* Ca2NH in #166: DFT (PBEsol) polycrystalline shear modulus in the Voigt-Reuss-Hill approximation 40.86 GPa, polycrystalline Young's modulus (Hill) 98.43 GPa, elastic tensor component C11 143.8 GPa, elastic tensor component C12 34.20 GPa, elastic tensor component C13 22.18 GPa
* Cu3Au-type Ir3Nb: DFT (PBE) elastic tensor component C44 248.1 GPa, ν (Hill average) 0.233, polycrystalline longitudinal sound velocity 5.641 km s⁻¹, transverse elastic wave velocity in the polycrystal 3.327 km s⁻¹, θ_D from elastic constants 444.9 K
* Ti3Sb in #194: DFT (PBEsol) N(E) within ~0.2 eV of E_F 1.357 states/eV per atom
* zincite (ZnO), -2.25% biaxial strain in the (0001) plane, other dimensions held: DFT (PBE) conduction-band effective mass 0.15 m_e; vs expt.: unstrained ZnO (hexagonal (C6v), P63mc): electron mass 0.28 m_e (single crystal)